Calculated properties

Q: What does HSE06 give for a S substitutional on O (S(O)) (site 1 of 2) in rhombohedral Ba3MoO6 (#148) (sublattice concentration 1/24)?
A: The ΔE_sub is 2.3 eV.

Task: estimate the r2SCAN+SOC result for W substituting for Ta (next to 5 As, 3 P and 3 Ta) in Ta3MoAs4P4 (Cm) (1 in 9) (remark: doubtful: it includes the strain energy of another functional's geometry).
Answer: ΔE_sub 1.3 eV

Task: estimate the PBEsol result for an Au substitutional on Cu (Au(Cu)) in hexagonal CaNi3CuB (#191) (sublattice concentration 1/6).
Answer: ΔE_sub -0.5 eV

Q: What does r2SCAN give for a Cu substitutional on Pt (Cu(Pt)) (site 2 of 2) in D022 VPt3 (#139) (sublattice concentration 1/24)?
A: The ΔE_sub is 0.4 eV.

Task: estimate the PBEsol result for a Pb substitutional on Ta (Pb(Ta)) in hexagonal Ba4Ta2O9 (#176) (sublattice concentration 1/4).
Answer: ΔE_sub 9.7 eV

Task: estimate the HSE06 result for a Pd substitutional on Hg (Pd(Hg)) in cinnabar-type mercury oxide (sublattice concentration 1/12) (remark: doubtful: it includes the strain energy of another functional's geometry).
Answer: ΔE_sub 0.9 eV

Task: estimate the LDA result for a Pb substitutional on Al (Pb(Al)) (site 1 of 2) in D022 vanadium trialuminide (sublattice concentration 1/27) (remark: doubtful: it includes the strain energy of another functional's geometry).
Answer: ΔE_sub 2.4 eV

Task: estimate the LDA result for an As substitutional on Sn (As(Sn)) in L12 Ni3Sn (sublattice concentration 1/8) (remark: doubtful: it includes the strain energy of another functional's geometry).
Answer: ΔE_sub 0.0 eV

Task: estimate the PBEsol result for a Cd substitutional on Sb (Cd(Sb)) in a sheet of ScSbSe3 (sublattice concentration 1/4).
Answer: ΔE_sub 0.2 eV

Q: What does r2SCAN give for an Ag substitutional on Cd (Ag(Cd)) in orthorhombic MgCd2O3 (#36) (sublattice concentration 1/12) (remark: doubtful: it includes the strain energy of another functional's geometry)?
A: The ΔE_sub is 3.1 eV.

Q: What does PBEsol give for a Ga substitutional on Si (Ga(Si)) in monoclinic Hf3Ni4Ge2Si2 (#12) (sublattice concentration 1/6)?
A: The ΔE_sub is 0.9 eV.

Q: What does r2SCAN+SOC give for Zn substituting for Ag in Ba3Pd7Ag2 (C2/m) (1 in 6) (remark: doubtful: it includes the strain energy of another functional's geometry)?
A: The ΔE_sub is -0.6 eV.